{"formula": "La₂FeRhSi₂", "sg": "No. 115", "xc": "DFT (r2SCAN)", "g(E_F) [per eV per atom]": 0.77}
{"formula": "Ti5Ir6In", "sg": "Cmmm", "xc": "DFT (r2SCAN)", "g(E_F) [per eV per atom]": 0.57}
{"formula": "CuSn", "sg": "No. 62", "xc": "DFT (r2SCAN)", "g(E_F) [per eV per atom]": 0.30}
{"formula": "Cu₄Au", "sg": "No. 12", "xc": "DFT (r2SCAN)", "g(E_F) [per eV per atom]": 0.26}
{"formula": "CsAu₃Ga₂", "sg": "No. 62", "xc": "DFT (r2SCAN)", "g(E_F) [per eV per atom]": 0.32}
{"formula": "TiRh2Cd", "sg": "P4/mmm", "xc": "DFT (r2SCAN)", "g(E_F) [per eV per atom]": 0.17}
{"formula": "Ta₅Co₄P₄", "sg": "No. 87", "xc": "DFT (r2SCAN)", "g(E_F) [per eV per atom]": 0.53}
{"formula": "Pd8BiAs2", "sg": "P-1", "xc": "DFT (r2SCAN)", "g(E_F) [per eV per atom]": 0.32}
{"formula": "FeV4S8", "sg": "P63/mmc", "xc": "DFT (r2SCAN)", "g(E_F) [per eV per atom]": 0.10}
{"formula": "YSc2AgO", "sg": "P4/mmm", "xc": "DFT (r2SCAN)", "g(E_F) [per eV per atom]": 0.87}
{"formula": "CaCo₄Zn₈", "sg": "No. 139", "xc": "DFT (r2SCAN)", "g(E_F) [per eV per atom]": 0.30}
{"formula": "Ba2YSe3", "sg": "P-3m1", "xc": "r2SCAN+rVV10", "g(E_F) [per eV per atom]": 0.27}
{"formula": "Y₂Au₃Si", "sg": "No. 69", "xc": "DFT (r2SCAN)", "g(E_F) [per eV per atom]": 0.58}
{"formula": "Ca3Zn9In2", "sg": "Immm", "xc": "DFT (r2SCAN)", "g(E_F) [per eV per atom]": 0.38}
{"formula": "Ca₈Sb₅P", "sg": "No. 82", "xc": "r2SCAN+rVV10", "g(E_F) [per eV per atom]": 0.64}
{"formula": "Y₂Cu₇Ga₃", "sg": "No. 10", "xc": "DFT (r2SCAN)", "g(E_F) [per eV per atom]": 0.38}